First-principles data

formula & case & functional & remark & log10 of the net rate per site in s⁻¹ at 150 °C, for this reaction in the absence of competing ones & log10 of the net rate per site in s⁻¹ at 250 °C, for this reaction in the absence of competing ones & log10 of the net rate per site in s⁻¹ at 350 °C, for this reaction in the absence of competing ones \\
\hline
amorphous SiO$_{2}$ with 4.1 OH/nm² & reaction O-H* + HfCp(NMe2)3 → O-Hf(C5H5)(NMe2)2* + HNMe2 (HfCp(NMe2)3 = (cyclopentadienyl)tris(dimethylamido)hafnium) at a full inhibitor layer of butyltrihydroxysilane (bound by Si(nBu)(OH)3 + H* → SiC4H11O2* + H2O; 2.8 per nm²), less one molecule per cell,, 1.45 nm² slab cell, gas phase at 10 Pa & transition-state theory on optB88-vdW//r2SCAN+rVV10 & not checked against measurements; one patch of a glass that a learned potential made; the slab has a lower form; with estimated vibrations & 4.1 & 4.1 & 4.0 \\